DFT results

Crystal & Symmetry & Case & Functional & Result \\
\hline
Fe10Si & C2/m & - & DFT-PBEsol & formation energy per atom -0.1 eV atom⁻¹ \\
MnNaRb₂O₄ & P2₁/m, no. 11 & S-on-O substitution (site 1 of 3), 1-in-16 replacement & r2SCAN+rVV10 & substitution energy 2.0 eV \\
Rh₃Cr & P6₃/mmc, no. 194 & - & DFT-r2SCAN & density of states within about 0.4 eV of the Fermi energy 1.042 states/eV per atom; largest on-site spin moment 0.001 Bohr magnetons \\
Ni₂ZrMg & - & (010)-oriented film, thickness ≈ 10 Å, indices referred to the ordered cell, Cd substituted for the outermost Mg & DFT (LDA) & density of states within about 0.2 eV of the Fermi energy 0.793 states/eV per atom \\